First-principles data

Compound & System & Method & Remark & Quadrupole coupling C_Q of ¹⁷O [MHz] \\
\hline
low-density a-InGaZnO4 (ρ = 4.75 g/cm³) & O atom (bonded to 1 In, 1 Ga and 1 Zn at 1.83 to 2.09 Å) (the lower in coupling of 2 such), no defects, quench #7 & r2SCAN with semicore states & such values missed their lab check; a learned potential made the glass & 4.09 \\